Calculated properties

| formula | case | method | remark | (+2/+1) charge transition level above the VBM of 4H-SiC [eV] | +2/+1 charge-transition level with respect to the 4H-SiC CBM, positive below it [eV] | defect level (+2/+1) above E_V of a-SiO2 [eV] | trap depth below the conduction band of amorphous SiO2, +2/+1 transition [eV] |
|---|---|---|---|---|---|---|---|
| interstitial C atom close to the interface between SiO2 and 4H-SiC(11-20) | 0.7 Å into 4H-SiC from interface 2, bonded to 1 C + 3 Si at charge +2 and to 1 C + 3 Si at charge -2 | hybrid DFT (HSE06) | one site in one model; not converged with the cell's size; its depth differs with its charge; this method missed its lab check | 0.27 | 2.87 | 2.38 | 5.10 |